First-principles data

Compound; Symmetry; System; Functional; Remark; Result
trigonal In2CS; P3m1; -; PBE+D3(BJ); -; atomic volume 21.2 A^3/atom
trigonal In3Ag6Au5; P3m1; -1.5% biaxial strain in the (0001) plane; PET-OMat-S (machine-learned potential); -; atomic volume 19.0 A^3/atom
tetragonal Al6CuAg; P4/mmm; +1.6% biaxial strain in the (001) plane; PBE; -; density of states within about 0.2 eV of the Fermi energy 0.367 states/eV per atom
cubic zinc thioaluminate; Fd-3m; +1.6% uniaxial strain along [110]; PBE; -; me* 0.34 m_0
In3GaSe2S2; P3m1; +3% biaxial strain in the (0001) plane; LDA; -; "strain energy 11.78 meV atom⁻¹; average in-plane stress (tensile positive) 2.389 GPa"
Pt6SbP; I4mm; -; PET-OMAD-S (machine-learned potential); without LO-TO splitting; highest optical phonon frequency at Γ 261 cm^-1
triclinic SnSiGeO6; P1; -3% biaxial strain in the (001) plane; PET-OMat-S (machine-learned potential); -; "strain energy 4.904 meV atom⁻¹; average in-plane stress (tensile positive) -1.815 GPa"
cubic AgAs3; Pm-3m; -; PET-OMat-S (machine-learned potential); -; atomic volume 19.5 A^3/atom